transition-state theory on r2SCAN+rVV10 run on amorphous TiO2, reaction Ti-O + CH3OH → Ti-OCH3 + H-O of one molecule with one Ti-O bond, at one 1.97 Å bond picked as typical, with the attacked Ti bonded to 6 O, and the leaving O to 3 Ti at angles of 102° and 145° to the bond (remark: not checked against measurements; a learned potential made the glass; other bonds change too; the search is unsure in glasses with a metal; includes the molecule's move from another atom, where it may react more easily; the attacked bond doesn't fully break; no tunnelling or back reaction) finished: log10 of the rate constant in s⁻¹ (once the molecule is beside the bond, 400 °C) = 0.2, log10 of the rate constant in s⁻¹ (once the molecule is beside the bond, 900 °C) = 5.8
rev-vdW-DF2 + harmonic transition-state theory run on outdiffusion of atomic sulfur at the silicon/titanium-terminated Ti5Si3(0001) surface, 2.1 at./nm² of S, subsurface-to-surface migration between the most stable sites, starting depth up to 2.15 Å (remark: not checked against measurements) finished: log10 of the rate constant in s⁻¹ (200 °C) = -16.4, log10 of the rate constant in s⁻¹ (300 °C) = -11.3, log10 of the rate constant in s⁻¹ (400 °C) = -7.7
RPBE + harmonic transition-state theory on rescaled rev-vdW-DF2 geometries and vibrations run on out-diffusion of H toward the Si-terminated hexagonal MoSi2(10-11) surface, absorbed H (up to 2.15 Å deep) to adsorbed, each in its lowest-energy site, 1.4 atoms/nm², over-barrier hopping only (remark: not checked against measurements; almost no barrier, so only a formal rate) finished: log10 of the rate constant in s⁻¹ (200 °C) = 13.0, log10 of the rate constant in s⁻¹ (300 °C) = 13.1, log10 of the rate constant in s⁻¹ (400 °C) = 13.1
BEEF-vdW + harmonic transition-state theory on rescaled rev-vdW-DF2 geometries and vibrations run on inward diffusion of O at the N-terminated ε-TaN(10-11) surface, the most weakly bound atom of an adsorbed layer of 4.8 O atoms/nm² (4 per cell), with the others left on the surface, from its most stable site on the surface to that up to 2.15 Å deep (remark: not checked against measurements; the saddle leads to a state with a displaced host atom; the saddle leads to a state with another adatom moved) finished: log10 of the rate constant in s⁻¹ (200 °C) = -19.1, log10 of the rate constant in s⁻¹ (300 °C) = -13.5, log10 of the rate constant in s⁻¹ (400 °C) = -9.6